{"formula": "amorphous SiO2 with 4.1 OH/nm²", "case": "reaction O-[C6H15Si]* + Hf(NMe2)4 → O-Hf(NMe2)3* + [C6H15Si]NMe2 (Hf(NMe2)4 = tetrakis(dimethylamido)hafnium) at a full inhibitor layer of butyl(dimethylamino)dimethylsilane (bound by SiMe2(nBu)(NMe2) + H* → SiC6H15* + C2H7N; 2.1 per nm²), less one molecule per cell,, 1.45 nm² slab cell, gas phase at 10 Pa", "xc": "transition-state theory on optB88-vdW//r2SCAN+rVV10", "remark": "not checked against measurements; an unconfirmed saddle; one patch of a glass that a learned potential made; the slab has a lower form; with estimated vibrations", "base-10 logarithm of the per-site net rate in s⁻¹ at 150 °C, assuming no competing reactions": -16.0, "base-10 logarithm of the per-site net rate in s⁻¹ at 250 °C, assuming no competing reactions": -13.2, "base-10 logarithm of the per-site net rate in s⁻¹ at 350 °C, assuming no competing reactions": -11.9}